DFT results

Formula, Space group, Method, Remark, Formation energy [eV per atom]
TlNa4Cl5, Immm, PET-OMAD-S+D3(BJ) (machine-learned potential), -, -1.72
zirconium tungstate, P-3m1, r2SCAN+D3(BJ), doubtful: it relaxed to a cell whose proportions differ from the given one's by over 8%, -2.65
Mg2CdZnS4, Cm, PBEsol, -, -1.07
Ba3WN3, Cmcm, PBEsol, -, -0.80
Ta3WO8, I4/mmm, r2SCAN+D3(BJ)-ATM, doubtful: it includes the strain energy of another functional's geometry, -2.32
SnZnS2, P-3m1, r2SCAN, -, -0.44
NaBeBi, P4/nmm, SevenNet-0 (machine-learned potential), -, 0.00
FeRu6Zn, P4/mmm, MACE-MPA-0 (machine-learned potential), -, 0.21
Sc5AsBi4, Immm, PBEsol, -, -0.84
MnSn, C2/m, HSE06, -, 0.01
AgKMnTe2, I-4m2, PBEsol, -, -0.43
NbRuCoGa, F-43m, MS-PBEl, -, -0.45
La3Pd4Ag4, Immm, r2SCAN, -, -0.54
BaCaPb, P4/nmm, SCAN, -, -0.77
CsSb, P21/c, revTPSS, doubtful: it includes the strain energy of another functional's geometry, -0.50
VMoGe3As, Cm, HSE06, doubtful: it includes the strain energy of another functional's geometry, -0.18